(0001)-oriented scandium oxysulfide surface (space group P6_3/mmc, hexagonal); DD-RSH-CAM, as a correction to r2SCAN+rVV10 (remark: about 0.5 eV more on a face of like energy); E_vac − E_VBM (DD-RSH-CAM): 6.11 eV; electron affinity (EA) from the DD-RSH-CAM hybrid functional: 2.30 eV
(100)-oriented MgPbI4 surface (space group P2/m, monoclinic); DD-RSH-CAM, as a correction to r2SCAN+rVV10; E_vac − E_VBM (DD-RSH-CAM): 6.55 eV; electron affinity (EA) from the DD-RSH-CAM hybrid functional: 2.79 eV
(001)-oriented double perovskite YSr2SbO6 surface; DD-RSH-CAM, as a correction to r2SCAN (remark: from the mean of two faces 1.2 eV apart; about 1.5 eV more on a face of like energy); E_vac − E_VBM (DD-RSH-CAM): 6.88 eV; electron affinity (EA) from the DD-RSH-CAM hybrid functional: -0.52 eV
(001)-oriented In2CuAsTe2 surface (space group I-4m2, tetragonal); DD-RSH-CAM, as a correction to r2SCAN+rVV10; E_vac − E_VBM (DD-RSH-CAM): 5.13 eV; electron affinity (EA) from the DD-RSH-CAM hybrid functional: 4.12 eV
(100)-oriented AlZn2O2N surface (space group Cmc2_1, orthorhombic); DD-RSH-CAM, as a correction to r2SCAN; E_vac − E_VBM (DD-RSH-CAM): 7.09 eV; electron affinity (EA) from the DD-RSH-CAM hybrid functional: 2.71 eV
(10-14)-oriented SmKSe2 surface (space group R-3m, rhombohedral); DD-RSH-CAM, as a correction to r2SCAN+rVV10 (remark: 4f levels left out); E_vac − E_VBM (DD-RSH-CAM): 5.59 eV; electron affinity (EA) from the DD-RSH-CAM hybrid functional: 2.38 eV
(010)-oriented GaZn2O2N surface (space group Cmc2_1, orthorhombic), against: GaN; DD-RSH-CAM, as a correction to r2SCAN; E_vac − E_VBM (DD-RSH-CAM): 7.01 eV; electron affinity (EA) from the DD-RSH-CAM hybrid functional: 3.85 eV
(011)-oriented potassium tetrasilicate surface (space group P-1, triclinic); DD-RSH-CAM, as a correction to r2SCAN; E_vac − E_VBM (DD-RSH-CAM): 7.56 eV; electron affinity (EA) from the DD-RSH-CAM hybrid functional: -1.90 eV